## Si5C3SnGe (space group Cm)
DFT (PBE) results
remark: doubtful: the cell and its end members may not have kept one structure
energy of mixing from Si5C3Ge2 and Si5C3Sn2 in the Cm structure: 52.18 meV/atom